r²SCAN run on intermetallic YSc3Pt2 [#26] finished: average Bader volume per Y atom = 16.6 Å3, average Bader volume per Sc atom = 12.3 Å3, average Bader volume per Pt atom = 37.5 Å3
r²SCAN run on intermetallic AgAuZn4 [#216] finished: average Bader volume per Ag atom = 17.3 Å3, average Bader volume per Au atom = 21.3 Å3, average Bader volume per Zn atom = 12.7 Å3
r²SCAN+rVV10 run on CsRbCa2Sb2 [P4mm] finished: average Bader volume per Cs atom = 44.4 Å3, average Bader volume per Rb atom = 34.7 Å3, average Bader volume per Ca atom = 16.8 Å3, average Bader volume per Sb atom = 67.2 Å3
r²SCAN+rVV10 run on intermetallic AuGaBi3 [#46] finished: average Bader volume per Au atom = 24.9 Å3, average Bader volume per Ga atom = 18.1 Å3, average Bader volume per Bi atom = 32.1 Å3
r²SCAN+rVV10 run on CsCd2InBr8 (cesium cadmium indium bromide) [#2] finished: average Bader volume per Cs atom = 40.2 Å3, average Bader volume per Cd atom = 18.9 Å3, average Bader volume per In atom = 15.1 Å3, average Bader volume per Br atom = 37.5 Å3
r²SCAN run on intermetallic ScSn [#63] finished: average Bader volume per Sc atom = 13.1 Å3, average Bader volume per Sn atom = 34.4 Å3
r²SCAN run on BaPdIn2 [Cmcm] finished: average Bader volume per Ba atom = 28.6 Å3, average Bader volume per Pd atom = 24.5 Å3, average Bader volume per In atom = 28.1 Å3
r²SCAN+rVV10 run on Fr2Cr3Se6 (francium chromium selenide) [#12] finished: average Bader volume per Fr atom = 38.9 Å3, average Bader volume per Cr atom = 10.8 Å3, average Bader volume per Se atom = 30.7 Å3
r²SCAN run on intermetallic Sc4Ag3In [#166] finished: average Bader volume per Sc atom = 12.4 Å3, average Bader volume per Ag atom = 28.2 Å3, average Bader volume per In atom = 30.5 Å3
r²SCAN+U+rVV10 run on K3Mn2Cl7 [I4/mmm] finished: average Bader volume per K atom = 22.3 Å3, average Bader volume per Mn atom = 10.8 Å3, average Bader volume per Cl atom = 31.9 Å3
r²SCAN+rVV10 run on IrTe8I5 [P-1] finished: average Bader volume per Ir atom = 20.3 Å3, average Bader volume per Te atom = 30.5 Å3, average Bader volume per I atom = 45.8 Å3
r²SCAN run on ZrCo4Sn6 [I-42m] finished: average Bader volume per Zr atom = 16.6 Å3, average Bader volume per Co atom = 14.1 Å3, average Bader volume per Sn atom = 21.5 Å3
r²SCAN run on intermetallic Ba3Pt2Au3 [#63] finished: average Bader volume per Ba atom = 27.0 Å3, average Bader volume per Pt atom = 29.5 Å3, average Bader volume per Au atom = 30.3 Å3
r²SCAN+rVV10 run on GeTeSe [#25] finished: average Bader volume per Ge atom = 18.3 Å3, average Bader volume per Te atom = 36.0 Å3, average Bader volume per Se atom = 31.5 Å3
r²SCAN+rVV10 run on C6H6N4S4 [#15] finished: average Bader volume per C atom = 9.0 Å3, average Bader volume per H atom = 6.2 Å3, average Bader volume per N atom = 14.1 Å3, average Bader volume per S atom = 24.7 Å3
r²SCAN+rVV10 run on C4H12O3Si [P21/c] finished: average Bader volume per H atom = 5.7 Å3, average Bader volume per Si atom = 4.6 Å3, average Bader volume per C atom = 12.0 Å3, average Bader volume per O atom = 16.5 Å3